TiPt3S6Se2 (P3m1, No. 156) was studied in GFN1-xTB (tight binding), where its volume equals 17 Å³/atom.